Simulation summary

r²SCAN+rVV10 predicts that Pr3Au3Bi4 (space group I-43d) has a B/G of 1.96, a longitudinal sound velocity of 3.38 km/s, a transverse acoustic velocity of 1.86 km/s, a mean sound velocity v_m of 2.08 km/s, a Debye temperature θ_D of 206 K and a κ_L,min of 0.44 W/(m·K).
DFT (r2SCAN) gives Ga4Pt3RhBa2 (space group P-4m2) (remark: metallic, and in good metals electrons carry most of the heat) a B/G of 2.85, a longitudinal sound velocity of 3.66 km/s, a transverse acoustic velocity of 1.79 km/s, a mean sound velocity v_m of 2.01 km/s, a Debye temperature θ_D of 218 K and a κ_L,min of 0.53 W/(m·K).
DFT (r2SCAN) predicts that TaNb2Mo2 (space group Cmcm) (remark: metallic, and in good metals electrons carry most of the heat) has a B/G of 3.61, a longitudinal sound velocity of 5.20 km/s, a transverse acoustic velocity of 2.34 km/s, a mean sound velocity v_m of 2.64 km/s, a Debye temperature θ_D of 306 K and a κ_L,min of 0.83 W/(m·K).
r²SCAN+rVV10 predicts that In2YCaTe4 (space group P2/m) (remark: metallic, and in good metals electrons carry most of the heat) has a B/G of 1.71, a longitudinal sound velocity of 3.47 km/s, a transverse acoustic velocity of 1.99 km/s, a mean sound velocity v_m of 2.21 km/s, a Debye temperature θ_D of 207 K and a κ_L,min of 0.41 W/(m·K).
DFT (r2SCAN) gives La5CS4 (space group I4/m) (remark: metallic, and in good metals electrons carry most of the heat) a B/G of 1.78, a longitudinal sound velocity of 5.13 km/s, a transverse acoustic velocity of 2.91 km/s, a mean sound velocity v_m of 3.24 km/s, a Debye temperature θ_D of 330 K and a κ_L,min of 0.72 W/(m·K).
r²SCAN+rVV10 gives Bi5InSr2 (space group I4/mmm) (remark: metallic, and in good metals electrons carry most of the heat) a B/G of 3.62, a longitudinal sound velocity of 2.63 km/s, a transverse acoustic velocity of 1.18 km/s, a mean sound velocity v_m of 1.33 km/s, a Debye temperature θ_D of 126 K and a κ_L,min of 0.28 W/(m·K).
r²SCAN+rVV10 predicts that C14H13PS (space group P21) has a B/G of 2.06, a longitudinal sound velocity of 3.50 km/s, a transverse acoustic velocity of 1.90 km/s, a mean sound velocity v_m of 2.12 km/s, a Debye temperature θ_D of 291 K and a κ_L,min of 0.87 W/(m·K).
DFT (r2SCAN) gives Y3Ni2Sn4 (space group C2/m) (remark: metallic, and in good metals electrons carry most of the heat) a B/G of 1.97, a longitudinal sound velocity of 4.46 km/s, a transverse acoustic velocity of 2.45 km/s, a mean sound velocity v_m of 2.73 km/s, a Debye temperature θ_D of 288 K and a κ_L,min of 0.65 W/(m·K).
DFT (r2SCAN) predicts that Cu2CaSrO4 (space group Amm2) has a B/G of 2.59, a longitudinal sound velocity of 5.74 km/s, a transverse acoustic velocity of 2.90 km/s, a mean sound velocity v_m of 3.25 km/s, a Debye temperature θ_D of 407 K and a κ_L,min of 1.1 W/(m·K).
DFT (r2SCAN) gives Nb5Si (space group Cmmm) (remark: metallic, and in good metals electrons carry most of the heat) a B/G of 4.34, a longitudinal sound velocity of 5.45 km/s, a transverse acoustic velocity of 2.29 km/s, a mean sound velocity v_m of 2.59 km/s, a Debye temperature θ_D of 298 K and a κ_L,min of 0.84 W/(m·K).
DFT (r2SCAN) gives Bi2GdO4I (space group P4/mmm) a B/G of 1.79, a longitudinal sound velocity of 3.83 km/s, a transverse acoustic velocity of 2.17 km/s, a mean sound velocity v_m of 2.41 km/s, a Debye temperature θ_D of 270 K and a κ_L,min of 0.64 W/(m·K).
DFT (r2SCAN) predicts that Ga3ZnPd4Ba2 (space group P-4m2) (remark: metallic, and in good metals electrons carry most of the heat) has a B/G of 3.89, a longitudinal sound velocity of 3.63 km/s, a transverse acoustic velocity of 1.59 km/s, a mean sound velocity v_m of 1.80 km/s, a Debye temperature θ_D of 193 K and a κ_L,min of 0.50 W/(m·K).
DFT (r2SCAN) predicts that RhLaGeSi2 (space group I4mm) (remark: metallic, and in good metals electrons carry most of the heat) has a B/G of 1.91, a longitudinal sound velocity of 5.45 km/s, a transverse acoustic velocity of 3.03 km/s, a mean sound velocity v_m of 3.37 km/s, a Debye temperature θ_D of 379 K and a κ_L,min of 0.91 W/(m·K).
DFT (r2SCAN) gives RuTi6Si2 (space group P-62m) (remark: metallic, and in good metals electrons carry most of the heat) a B/G of 2.00, a longitudinal sound velocity of 6.79 km/s, a transverse acoustic velocity of 3.72 km/s, a mean sound velocity v_m of 4.15 km/s, a Debye temperature θ_D of 494 K and a κ_L,min of 1.3 W/(m·K).
DFT (r2SCAN) gives Al8Fe4Er (space group I4/mmm) (remark: metallic, and in good metals electrons carry most of the heat) a B/G of 1.34, a longitudinal sound velocity of 6.72 km/s, a transverse acoustic velocity of 4.11 km/s, a mean sound velocity v_m of 4.53 km/s, a Debye temperature θ_D of 554 K and a κ_L,min of 1.4 W/(m·K).
r²SCAN+rVV10 predicts that C2H16N4O18P2U2 (space group P-1) has a B/G of 2.28, a longitudinal sound velocity of 3.66 km/s, a transverse acoustic velocity of 1.93 km/s, a mean sound velocity v_m of 2.15 km/s, a Debye temperature θ_D of 296 K and a κ_L,min of 0.89 W/(m·K).
r²SCAN+rVV10 gives AlOCl (space group Pmmn) a B/G of 1.41, a longitudinal sound velocity of 5.98 km/s, a transverse acoustic velocity of 3.61 km/s, a mean sound velocity v_m of 3.99 km/s, a Debye temperature θ_D of 485 K and a κ_L,min of 1.2 W/(m·K).
DFT (r2SCAN) predicts that ZrGaSbO6 (space group P4_2nm) has a B/G of 2.07, a longitudinal sound velocity of 7.54 km/s, a transverse acoustic velocity of 4.09 km/s, a mean sound velocity v_m of 4.56 km/s, a Debye temperature θ_D of 602 K and a κ_L,min of 1.7 W/(m·K).
DFT (r2SCAN) gives NiB4 (space group Cm) (remark: metallic, and in good metals electrons carry most of the heat) a B/G of 1.91, a longitudinal sound velocity of 8.47 km/s, a transverse acoustic velocity of 4.70 km/s, a mean sound velocity v_m of 5.24 km/s, a Debye temperature θ_D of 795 K and a κ_L,min of 2.6 W/(m·K).
DFT (r2SCAN) gives Li4TeO5 (space group P-1) a B/G of 1.40, a longitudinal sound velocity of 6.16 km/s, a transverse acoustic velocity of 3.72 km/s, a mean sound velocity v_m of 4.12 km/s, a Debye temperature θ_D of 587 K and a κ_L,min of 1.7 W/(m·K).
DFT (r2SCAN) predicts that Ir3RuLa2Ge4 (space group P-4m2) (remark: metallic, and in good metals electrons carry most of the heat) has a B/G of 3.12, a longitudinal sound velocity of 4.51 km/s, a transverse acoustic velocity of 2.14 km/s, a mean sound velocity v_m of 2.41 km/s, a Debye temperature θ_D of 270 K and a κ_L,min of 0.69 W/(m·K).
r²SCAN+rVV10 predicts that C14H18O2 (space group P-1) has a B/G of 2.62, a longitudinal sound velocity of 3.75 km/s, a transverse acoustic velocity of 1.89 km/s, a mean sound velocity v_m of 2.11 km/s, a Debye temperature θ_D of 313 K and a κ_L,min of 1.0 W/(m·K).
DFT (r2SCAN) predicts that Al2Pt7Sr3 (space group R-3m) (remark: metallic, and in good metals electrons carry most of the heat) has a B/G of 2.25, a longitudinal sound velocity of 4.06 km/s, a transverse acoustic velocity of 2.15 km/s, a mean sound velocity v_m of 2.40 km/s, a Debye temperature θ_D of 267 K and a κ_L,min of 0.65 W/(m·K).
DFT (r2SCAN) gives AuRhTa (space group Imm2) (remark: metallic, and in good metals electrons carry most of the heat) a B/G of 3.34, a longitudinal sound velocity of 4.30 km/s, a transverse acoustic velocity of 1.99 km/s, a mean sound velocity v_m of 2.24 km/s, a Debye temperature θ_D of 264 K and a κ_L,min of 0.72 W/(m·K).